Simulation summary

With PBE, we obtain for Al2PAs [P-4m2] a Θ$_{D}$ (elastic) of 448.4 K.
With rigid-ion Morse (force field), we obtain for ZrGe$_{2}$SiO$_{8}$ [Cmm2, orthorhombic] a volume per atom of 10.0 Å³ per atom.
Calculations on IrCo2Ag [P4/mmm] with MS2 yield a DOS near E$_{F}$ (about ±0.2 eV) of 0.715 states/eV per atom, a mean magnitude of the group velocity on the Fermi surface of 4.148 10⁵ m/s, a degree of spin polarisation around E$_{F}$ of -45.56 % and a max. atomic spin moment m$_{s}$ of 2.088 Bohr magnetons.
With revPBE, we obtain for an atomically thin sheet of NbS$_{2}$ a workfunction of 5.99 eV.
With MACE-MPA-0 (machine-learned potential), we obtain for TlGaP$_{2}$ [R3m, rhombohedral] (using the TlInP$_{2}$ cell parameters) a lowest zone-center optical phonon frequency (negative if imaginary) of 59.03 cm^-1.
Calculations on AgSbV$_{2}$O$_{6}$ [R3, rhombohedral] with optB88-vdW yield a formation energy from the elements of -1.96 eV per atom.
Calculations on CrVS$_{4}$ [Cmmm, orthorhombic] with PBE yield a calculated energy band gap of 0.00 eV.
With PBEsol, we obtain for bcc Fe a DOS near E$_{F}$ (about ±0.2 eV) of 0.945 states/eV per atom, a mean magnitude of the group velocity on the Fermi surface of 4.117 10⁵ m/s, a degree of spin polarisation around E$_{F}$ of 45.77 %, a Hill shear modulus of 104.7 GPa, an E$_{Hill}$ of 270.8 GPa and a single-crystal elastic constant C11 of 318.2 GPa. Experimentally, Fe (Im-3m) has a shear modulus of 82 GPa (α bcc), a Young's modulus of 207 GPa (annealed) and a C11 of 230 GPa (single crystal, 300 K).
With MEAM (force field), we obtain for Co$_{2}$Ni$_{2}$Al$_{3}$ [R$\bar{3}$m, rhombohedral] (under biaxial strain of +1.2% in the (0001) plane) a volume per atom of 13.0 Å³ per atom.
With HSE06, we obtain for an atomically thin sheet of BiSbTe$_{3}$ a calculated energy band gap of 1.13 eV.
Calculations on CdHgZnS$_{3}$ [P3m1, trigonal] (under biaxial strain of -3.6% in the (0001) plane) with LDA yield a volume per atom of 21.6 Å³ per atom.
Calculations on In$_{2}$GaAl$_{2}$P$_{5}$ [Cm, monoclinic] ((010) plane strained biaxially by -3%, remaining dimensions unchanged) with PET-OMat-S (machine-learned potential) yield an E$_{strained}$ − E$_{unstrained}$ of 23.32 meV per atom and a ⟨σ$_{∥}$⟩ (tension positive) of -5.794 GPa.